Simulation summary

AlScZr2 (space group P4mm)
functional: PBEsol
bulk modulus: 89 GPa

BaAgIn2 (space group R3m)
functional: PBEsol
bulk modulus: 41 GPa

CdPt2Si2 (space group C2/m)
functional: PBEsol
bulk modulus: 151 GPa

RbMg4As3 (space group P4/mmm)
functional: PBEsol
bulk modulus: 28 GPa